{"compound": "amorphous InGaZnO4", "system": "O atom (bonded to 2 In and 1 Ga; to 2 In and 2 Ga without the defect; 3.11 Å from the defect) at an O vacancy holding one H (charge -1; as H on metal; the missing O was bonded to 1 Ga and 3 Zn; nearest metals Zn at 1.6 Å, Zn at 1.8 Å, Ga at 1.9 Å, Zn at 2.0 Å and In at 3.4 Å)", "method": "r2SCAN", "remark": "such values missed their lab check; a learned potential made the glass; metals trap two of the electrons, and in HSE06 such forms are almost never as stable as charge +1; the sign means little, as η is near 1", "¹⁷O quadrupole coupling C_Q (eQV_zz/h) [MHz]": -3.70, "EFG asymmetry parameter η": 0.98}
{"compound": "hydroxylated α-Al2O3(0001) surface with 15.3 nm⁻² of bridging OH", "system": "reaction O-H* + O-Al(NMe2)2* → (O)2Al(NMe2)* + HNMe2 (later ligand exchange; following O-H* + Al(NMe2)3 → O-Al(NMe2)2* + HNMe2; the grafted Al is bonded to one O and one OH of the surface), simulation box cross-sectional area: 1.37 nm2", "method": "transition-state theory on RPBE//r2SCAN+rVV10", "remark": "r2SCAN+rVV10 missed its lab check on barriers; the products lie above the transition state", "log₁₀(kf / s⁻¹) from the initial state, T = 100 °C": 8.3, "log₁₀(kf / s⁻¹) from the initial state, T = 200 °C": 9.2, "log₁₀(kf / s⁻¹) from the initial state, T = 300 °C": 9.8, "log₁₀(kf / s⁻¹) from the initial state, T = 400 °C": 10.2}
{"compound": "amorphous In-Ga-Zn-O (In:Ga:Zn = 4:2:3)", "system": "O atom (neighbours In at 2.05 Å (which has 5 O), In at 2.06 Å (5 O), In at 2.14 Å (5 O); 2.54 Å from the defect) at an O vacancy with one H 3.5 Å away (charge -1; as H on metal; the missing O was bonded to 3 In and 1 Zn; the metals nearest to the vacant site are In at 1.9 Å, In at 2.2 Å, In at 2.2 Å, In at 2.4 Å and Zn at 2.9 Å)", "method": "HSE06 on r2SCAN geometries", "remark": "such values missed their lab check; a learned potential made the glass; it may ionize in a larger cell; metals trap two of the electrons, and in HSE06 such forms are almost never as stable as charge +1", "¹⁷O quadrupole coupling C_Q (eQV_zz/h) [MHz]": 3.23, "EFG asymmetry parameter η": 0.31}
{"compound": "MgAl2O4 spinel", "space_group": "Fd-3m, no. 227", "system": "tantalum-for-magnesium substitution (Ta_{Mg})", "method": "r2SCAN", "remark": "the spin is unsure", "unpaired electron number in the q = +3 state": 0.0, "unpaired electron number in the q = +2 state": 1, "unpaired electron number in the q = +1 state": 2, "unpaired electron number in the q = 0 state": 3, "unpaired electron number in the q = -1 state": 2, "m_loc(Ta), q = +2, PAW-sphere projection [μB]": 0.74}
{"compound": "TaCl5 on unpassivated, bare Al(111)", "system": "molecular adsorption, coverage 0.91 nm⁻²", "method": "r2SCAN+rVV10", "remark": "this method missed its lab check", "energy of adsorption, negative when adsorption is favorable [eV]": -1.30}
{"compound": "gaseous Hf(EtCp)", "system": "name: (ethylcyclopentadienyl)hafnium", "method": "G0W0@ωB97X-D3(BJ)//ωB97X-D3(BJ)", "remark": "not checked against measurements", "EB of occupied level 7 (numbered from the HOMO, degenerate levels grouped) [eV]": 12.8, "EB of occupied level 8 (numbered from the HOMO, degenerate levels grouped) [eV]": 13.4, "EB of occupied level 9 (numbered from the HOMO, degenerate levels grouped) [eV]": 13.8, "EB of occupied level 10 (numbered from the HOMO, degenerate levels grouped) [eV]": 13.8, "EB of occupied level 11 (numbered from the HOMO, degenerate levels grouped) [eV]": 14.8, "EB of occupied level 12 (numbered from the HOMO, degenerate levels grouped) [eV]": 15.7}
{"compound": "amorphous In-Ga-Zn oxide (In:Ga:Zn = 2:1:3)", "system": "nearest metal to an H on metal at interstitial H (charge -1)", "method": "r2SCAN", "remark": "such values missed their lab check; a learned potential made the glass; some sites include a lasting rearrangement of the glass; most sites probably have a lower form", "site-averaged magnitude of the ⁷¹Ga NMR quadrupolar coupling C_Q (5 such Ga sites) [MHz]": 14.7, "smallest magnitude of the ⁷¹Ga quadrupole coupling constant C_Q over 5 sites where the metal is Ga [MHz]": 8.6, "largest absolute ⁷¹Ga NQCC (C_Q) across 5 sites where that atom is Ga [MHz]": 25.9, "site-to-site variation (1σ) in the magnitude of the ⁷¹Ga nuclear quadrupole coupling constant C_Q among 5 gallium sites [MHz]": 7.0}
{"compound": "a bilayer of H-MoSeTe (Te-Mo-Se from the bottom) on H-MoSeTe (Se-Mo-Te from the bottom) midway between AbA BcB and AbA CaC stacking", "system": "sites lettered from the bottom, anions in capitals", "method": "rev-vdW-DF2", "remark": "not checked against measurements; sensitive to the choice of valence shells", "ΔE relative to AbA BcB stacking [meV per unit cell]": 17.59, "vdW gap d_vdW (atomic plane to atomic plane) [Å]": 3.670}
{"compound": "TiO2(101) (anatase, clean surface)", "system": "surface Ti atom (bonded to 5 O, and to Cl of the adsorbate; 0.8 Å below the adsorbate-free surface's top heavy atom) beside intact adsorbed SiMe3Cl, adsorption density 0.86 nm⁻²", "method": "r2SCAN on r2SCAN+rVV10 geometries", "remark": "at best metastable, as a reacted form is lower", "Bader charge on Ti in the ground state [e]": 2.27, "Bader charge on Ti in the core-hole state, including the charge of the hole [e]": 2.07}
{"compound": "monoclinic ZrO2", "space_group": "P21/c", "system": "Sc on Zr's site, charge +1, spin 1, about C1 symmetry, nucleus: Sc with 7 O at 2.10 to 2.22 Å, part of the defect, 2.16 Å from the atom with the most spin", "method": "r2SCAN on HSE06 geometries", "remark": "a lower, rearranged state exists", "local spin population from Voronoi analysis [electrons]": -0.018}
{"compound": "4L-WS2 (AbA/CaC/AcA/CaC)", "system": "registry given bottom first, anions in caps", "method": "rev-vdW-DF2", "remark": "not checked against measurements; this method probably binds layers somewhat too strongly", "per-interface interlayer cohesive energy [meV/Å²]": 22.72}
{"compound": "amorphous In-Ga oxide (In:Ga = 2:1)", "system": "In atom (with a share of the trapped electrons; neighbours O at 2.12, 2.14, 2.20, 2.24 and 2.36 Å; nearest metal Ga at 3.08 Å; 2.83 Å from the defect) at interstitial H (charge -1; as a hydroxyl; nearest metals In at 2.5 Å, Ga at 2.7 Å, In at 2.8 Å, In at 2.8 Å and Ga at 2.9 Å)", "method": "LAK on r2SCAN geometries", "remark": "such values missed their lab check, which had only other elements; a learned potential made the glass; it may ionize in a larger cell; metals trap two of the electrons, and in HSE06 such forms are almost never as stable as charge +1; includes a lasting rearrangement of the glass", "quadrupole coupling constant C_Q of ¹¹⁵In [MHz]": 210, "EFG asymmetry parameter η": 0.78}
{"compound": "Mo", "space_group": "Im-3m, no. 229", "system": "vacancy-assisted yttrium migration, substituting for Mo, as a complex with a vacant Mo site", "method": "r2SCAN", "net Bader charge of the Y atom in the transition state [e]": 1.27, "local magnetic moment on Y in the transition state [μB]": 0, "relaxation volume at the saddle point [Å3]": 2.2, "d_min(Y-Mo) at the TS [Å]": 2.78}
{"compound": "gas-phase ion-pair formation e⁻ + LaH(iPr)2 → LaH(iPr)⁺ + iPr⁻ + e⁻", "method": "PBE0-D3(BJ)//ωB97X-D3(BJ)", "remark": "not checked against measurements", "thermodynamic energy threshold E_thr at 0 K [eV]": 7.76}
{"compound": "hydrogen interstitial (H_i) in amorphous In-Ti oxide with In:Ti = 5:1", "system": "155-atom model no. 2", "method": "r2SCAN + transition-state theory", "remark": "a learned potential made the glass; not checked against measurements", "isotope ratio of diffusion coefficients DH/DD at T = 100 °C": 1.3, "isotope ratio of diffusion coefficients DH/DD at T = 200 °C": 1.4, "isotope ratio of diffusion coefficients DH/DD at T = 300 °C": 1.4, "isotope ratio of diffusion coefficients DH/DD at T = 400 °C": 1.4}
{"compound": "Q³ α-cristobalite SiO2(101) surface (4.9 SiOH nm⁻²)", "system": "band of the Hf-O stretch of OH bonded to Hf and In (one mode per cell) at the reacting site after the step Hf-O-H* + InMe3 → Hf-O-InMe2* + CH4 (earlier: HfCl4 binds at O-H and loses Cl as HCl, then H2O replaces the grafted group's Cl with OH, releasing HCl (three times)), computational cell 1.6 nm² in area", "method": "rev-vdW-DF2", "remark": "the product may have lower forms", "mean length of the bonds involved in the stretch [Å]": 2.031}
{"compound": "intermediate for aqueous cleavage of the Ti-O bond in the Ti(OH)2F-OTi(OH)3 cluster model of TiO2 by HF in the presence of H3O⁺", "system": "3 further explicit waters, etchant at 1 mol/L, its parts already together, a path on which the metal first binds the new group; at this point: with the bond whole and a new group other than water on the metal", "method": "B3LYP-D4/C-PCM", "r(Ti–O_leaving) [Å]": 1.875}
{"compound": "amorphous HfO2 with a surface OH density of 6.7 nm⁻²", "system": "C atom (in a molecule with no bond to the surface; bonded to 3 H and Si; one of 6 alike) of intact adsorbed SiMe3(NHSiMe3), adsorption density 0.84 nm⁻²", "method": "r2SCAN ΔSCF on r2SCAN+rVV10 geometries", "remark": "its lab check passed, but had no case like this; one small patch, and a learned potential made the glass", "EB(C 1s) (adsorbate-free surface E_vac = 0, calibrated to one experimental line) [eV]": 288.76}
{"compound": "the gas-phase ligand exchange GaH(CH3)2 + AlH3 → GaH2(CH3) + AlH2(CH3)", "method": "ωB97M-V//ωB97X-D3(BJ)", "remark": "not checked against measurements", "H(TS) − ΣH(isolated starting reactants) at 298 K for step 2 of 2 on the singlet path [kJ/mol]": -55.5}
{"compound": "adsorbed Al(N(CH3)3) fragment on the mixed Al–Ru-terminated (110) facet of RuAl", "method": "rev-vdW-DF2", "d(Al_ads–Ru_surf), shortest [Å]": 2.38, "shortest Al_ads–Al_surf distance [Å]": 2.76, "internal Al-N bond length of the adsorbate [Å]": 2.05, "length of the longest C-N bond within the adsorbed species [Å]": 1.49}
{"compound": "the reaction 6 [AlH(CH3)2]2(g) + 1/2 [ScBr3]2(g) → Al3Sc(s) + 6 Al(CH3)3(g) + 3 Al(CH3)2Br(g) + 6 H2(g)", "method": "optB88-vdW//rev-vdW-DF2", "remark": "this method missed its lab check, putting depositions too far uphill", "reaction energy without zero-point or thermal corrections [eV]": 4.48, "ΔrG at 200 °C, pi = 1 bar for every gas [eV]": -1.70, "ΔrG at 300 °C, pi = 1 bar for every gas [eV]": -2.88, "ΔrG at 400 °C, pi = 1 bar for every gas [eV]": -4.06}
{"compound": "O-site N with added H close to the a-HfO2/a-InGa3Zn2O8 interface", "system": "0.6 Å deep in a-InGa3Zn2O8, measured from interface 1", "method": "r2SCAN", "remark": "one site in one model; the glass itself may hold the carrier; the passivant doesn't stay bonded at the defect; includes a wider rearrangement of the stack; the same calculation in HSE06 missed its lab check", "(+5/+4) charge transition level above the VBM of amorphous InGa3Zn2O8 [eV]": 1.43, "(+5/0) charge transition level above the VBM of amorphous InGa3Zn2O8 [eV]": 1.43, "(+4/0) charge transition level above the VBM of amorphous InGa3Zn2O8 [eV]": 1.43}
{"compound": "AlH3(N(CH3)3)* → AlH3* + N(CH3)3* on the Al-terminated NiAl(100) surface", "method": "harmonic transition-state theory on optB88-vdW//rev-vdW-DF2", "remark": "the same calculation in rev-vdW-DF2 missed its lab check on barriers", "log10 of the rate constant of the forward reaction in s⁻¹ at 200 °C": 4.1, "log10 of the rate constant of the forward reaction in s⁻¹ at 300 °C": 5.9, "log10 of the rate constant of the forward reaction in s⁻¹ at 400 °C": 7.1, "lg(k_rev/s⁻¹) at 300 °C, site-normalised, unit coverages": 6.9, "reactive sticking coefficient at 300 °C (log10)": 0.0}
{"compound": "anatase TiO2:Sb,N (1 Sb replacing Ti, 1 N replacing O, 16-formula-unit cell)", "system": "lowest in energy of the arrangements tried, cell shape and volume relaxed", "method": "PBEsol", "remark": "the same calculation in r2SCAN+rVV10 missed its lab check; these methods wrongly put other TiO2 phases below rutile", "energy with the rutile phase taken as zero [meV per formula unit]": -47.4}
{"compound": "amorphous Ga-Zn-O with Ga:Zn = 2:1", "system": "O atom (bonded to 2 Ga and 2 Zn; 2.72 Å from the defect) at an O vacancy holding two H (charge +2; as one H on metal and a hydroxyl; the missing O was bonded to 2 Ga and 1 Zn; nearest metals Ga at 1.7 Å, Zn at 2.0 Å, Ga at 2.5 Å, Zn at 2.9 Å and Ga at 3.1 Å)", "method": "HSE06 on r2SCAN geometries", "remark": "such values missed their lab check; a learned potential made the glass; includes a lasting rearrangement of the glass", "¹⁷O quadrupole coupling C_Q (eQV_zz/h) [MHz]": -4.29}
{"compound": "amorphous In-Ga-Zn oxide (In:Ga:Zn = 2:1:2)", "system": "O atom (bonded to 2 In and 2 Zn; 2.67 Å from the defect) at an O vacancy (charge 0; the missing O was bonded to 2 In and 1 Zn; nearest metals In at 1.9 Å, Zn at 2.3 Å, Zn at 2.6 Å, In at 2.7 Å and Zn at 3.2 Å)", "method": "r2SCAN", "remark": "such values missed their lab check; a learned potential made the glass; it may ionize in a larger cell", "¹⁷O quadrupole coupling C_Q (eQV_zz/h) [MHz]": 3.37, "EFG asymmetry parameter η": 0.30}
{"compound": "the aqueous cleavage of the Si-Si bond of SiF3-Si(SiH3)2GeH3 (a cluster model of SiGe) by HF", "system": "3 further explicit waters, etchant at 1 mol/L, associative path", "method": "PBE0-D3(BJ)/SMD//B3LYP-D4", "remark": "this method missed its lab check", "free energy of the pre-reaction complex with respect to the isolated reactants at 25 °C [kJ/mol]": 31.9, "free energy of intermediate 1 (adduct) at 25 °C with respect to the separated reactants [kJ/mol]": 9.1, "ΔG_TS2 relative to the free reactants (Si-O bond forming, T = 25 °C) [kJ/mol]": 55.0, "G(INT2, adduct) − G(separated reactants) at 25 °C [kJ/mol]": 40.8, "Gibbs energy of the third transition state relative to the separated reactants (Si-Si breaks and H transfer, 25 °C) [kJ/mol]": 97.3, "Gibbs energy ΔG of the post-reactive complex relative to the reactants at infinite separation (25 °C) [kJ/mol]": -60.5}
{"compound": "amorphous In-Ga-Zn-O (In:Ga:Zn = 1:3:2)", "system": "Ga atom (bonded to 4 O; 3.64 Å from the defect) at interstitial H (charge -1; as H on metal; nearest metals Zn at 1.6 Å, Ga at 1.9 Å, Ga at 2.7 Å, Zn at 2.7 Å and Zn at 3.6 Å)", "method": "LAK on r2SCAN geometries", "remark": "such values missed their lab check; a learned potential made the glass; usually not the lowest form at this charge", "gallium-71 quadrupolar coupling C_Q [MHz]": 8.5}
{"compound": "(2×1)-reconstructed Si(001) slab with the remaining surface sites capped by H atoms", "system": "reaction F* + H* → HF(g) (recombinative desorption) at facing atoms of two dimer rows (Ge-F and Ge-H), simulation box cross-sectional area: 2.36 nm2", "method": "RPBE//r2SCAN+rVV10", "remark": "not checked against measurements; a state with two lone dangling bonds may have a lower, spin-polarized form", "reaction energy to the separated products [eV]": 1.76, "energy of reaction to the adsorbed products, without desorption [eV]": 1.62, "gaseous product desorption energy [eV]": 0.14}
{"compound": "Al(CH3CH(CH2)CH3)2(CH3) adsorbed on Al-terminated D023-ZrAl3(110)", "method": "RPBE//rev-vdW-DF2", "remark": "the same calculation in rev-vdW-DF2 missed its lab check; some starts fell apart, so it may be short-lived", "Ead (negative = bound) [eV]": 0.01, "formation energy relative to Al(s), CH4(g) and H2(g) [eV]": 7.14}
{"compound": "non-crystalline GeS2", "system": "one H2O molecule, bottleneck of one cell, d(center–nearest atom) = 2.45 Å in the unperturbed host, guest–host d_min = 2.22 Å for H···S", "method": "PBE0-D3(BJ) on r2SCAN+rVV10 geometries", "remark": "not checked against measurements; a learned potential made the glass", "activation energy of permeability (peak of the lowest-barrier path across the glass, gas-phase reference) [eV]": -0.13, "diffusion barrier (highest point on the lowest-barrier path through the glass, relative to the lowest-energy site) [eV]": 0.44}
{"compound": "NbSi2", "space_group": "P6_222, no. 180", "system": "vacancy-assisted tantalum migration, substituting for Nb, as a complex with a vacant Nb site", "method": "r2SCAN", "net Bader charge of the Ta atom in the transition state [e]": 0.91, "local magnetic moment on Ta in the transition state [μB]": 0, "relaxation volume at the saddle point [Å3]": 3.0, "d_min(Ta-Si) at the TS [Å]": 2.56, "d_min(Ta-Nb) at the TS [Å]": 3.24}